Calculated properties

formula & symmetry & system & method & D(E) averaged from about 0.2 eV below to about 0.2 eV above E$_F$ [states/eV per atom] \\
\hline
tetragonal AuHf$_2$ & I4/mmm & (001) face, film 5.8 angstroms in thickness & DFT-PBEsol & 1.992 \\
orthorhombic Mo$_2$HfSi$_6$ & C222 & (001) face, film 6.5 angstroms in thickness & DFT-PBEsol & 0.528 \\
trigonal Ti$_4$S$_4$TeSe$_3$ & P3m1 & 2D slab, 3-layer-thick film & PBE+D3(BJ) & 0.273 \\
NiSi & - & (001) film, about 11 Å thick, with Al for the outermost Si & DFT (LDA) & 0.283 \\